DFT results

orthorhombic HfO4Zr (No. 65), +1% biaxial strain in the (100) plane | r²SCAN | unit-cell parameter a: 6.814 Å | unit-cell parameter b: 6.927 Å | lattice parameter c: 3.265 Å | calculated density: 7.192 g cm⁻³ | mean nearest-neighbour distance: 2.090 Å | shortest Hf–X distance (X in the first shell): 2.074 Å
trigonal PbSi2SnTe6 (No. 149) | r2SCAN+rVV10 | unit-cell parameter a: 7.179 Å | lattice parameter c: 7.332 Å | calculated density: 5.823 g cm⁻³ | mean nearest-neighbour distance: 2.598 Å